compound & symmetry & theory & absorption of a small sphere in water (400 to 700 nm) [μm²/μm³] & absorption of a small sphere in water (700 to 1350 nm) [μm²/μm³] \\
\hline
Ba2PtAu & Amm2 & r²SCAN & 16 & 10 \\